First-principles data

According to r2SCAN, C15 TaV2 has a density of 10.50 g/cm³, an energy above competing phases of 15 meV/atom, a cohesive energy of 5.85 eV/atom and a states at Fermi level of 1.72 per eV per atom. According to HSE06, Mg2V3O8 (P63mc) has a calculated least direct gap of 2.41 eV, a density of 4.01 g/cm³ and an energy above competing phases of 79 meV/atom. According to r2SCAN+D4, AlGeSe (R-3m) has a shear modulus of 22 GPa and a Young's modulus of 54 GPa. At the r2SCAN level, the (110) surface of Hf2VFeAl2 (Amm2) shows a surface energy of 2.07 J/m2. At the DD-r2SCANH with spin-orbit coupling level, CaRh2O4 (Pnma) shows a calculated band gap of 2.54 eV. According to r2SCAN, MnIr4 (I4/m) has a mean energy of a set of vacancies of 1.97 eV. According to r2SCANh, TiBe8Sn7As16 (I-4) has a volume of 21.9 Å³/atom. At the HSE06 level, AgGeSiAs3 (Cm) shows a net moment of 0.00 μB/atom.